First-principles data

Cs2FeGaS4 in C2; WC; largest local magnetic moment (spin contribution): 3.517 μ_B
rhombohedral Y₃Ga₂N₅ in R3̄m; MACE-MPA-0 (machine-learned potential); volume per atom: 12.8 Å³/atom